At the HSE06 level, Ba12Cl5F19(11-20) surface (P-62m) (top layer Cl2F, then 2 F, from the bulk band edges) shows an EA of 0.69 eV. At the HSE06 level, K2CdSbS4H(001) surface (P-1) (top layer H, then S, K and Cd, from the bulk band edges) shows an EA of 2.31 eV. At the HSE06 level, VTaO4(001) surface (C2/m) (top layer 2 O, then VO, from the bulk band edges) shows an EA of 2.97 eV. According to r2SCAN+U, orthorhombic FeTmO3(100) surface (top layer 2 O, then Tm, from the bulk band edges) (remark: 4f levels left out) has an EA of 3.58 eV. According to HSE06, Sr2PtO8H8(100) surface (P2_1/c) (top layer H, then O, H and O, from the bulk band edges) has an EA of 1.63 eV. At the r2SCAN+U level, NiMg3O4(310) surface (Pm-3m) (top layer Mg2O2, then MgNiO2, from the bulk band edges) shows an EA of 1.35 eV. According to r2SCAN+U, BiMnO5As(100) surface (P-1) (top layer BiO, then O, from the bulk band edges) has an EA of 2.29 eV. At the HSE06 level, ordered Mg0.5Zn0.5O(10-10) surface (P3m1) (top layer ZnO, then MgO, from the bulk band edges) shows an EA of 3.80 eV. At the r²SCAN level, KZn(HPO4)(H2PO4)·H2O(100) surface (P-1) (top layer H, then O (out of HO2), HO (out of HO2) and HO, from the bulk band edges) shows an EA of 2.74 eV. At the r2SCAN+rVV10 level, the (010) surface of BaPdS2 (Cmcm) (ending in Ba over 2 S, from the bulk band edges) shows an EA of 3.17 eV. According to HSE06, Rh5Ta4Sb5(110) surface (I-4) (top layer a half-occupied layer of Sb, then Rh, from the bulk band edges) has an EA of 3.44 eV. At the HSE06 level, VNa5O5(111) surface (Pbcm) (top layer a half-occupied layer of Na4O2, then 2 Na, from the bulk band edges) shows an EA of 0.40 eV. According to HSE06, the (02-21) surface of Ag3AuS2 (R32) (ending in S over Ag, from the bulk band edges) has an EA of 4.13 eV. According to HSE06, MoZrScO6(110) surface (P4_2nm) (top layer O, then 2 O, from the bulk band edges) has an EA of 4.39 eV. At the HSE06 level, WSc3O7(001) surface (C222_1) (top layer Sc2O3, then 2 O, from the bulk band edges) shows an EA of 2.10 eV. At the r²SCAN level, the (1-10) surface of Zn3(HPO4)(SeO3)2·H2O (P-1) (ending in O over half a plane of O, half a plane of Se, H, half a plane of O, ZnSe, O and O, from the bulk band edges) shows an EA of 2.94 eV.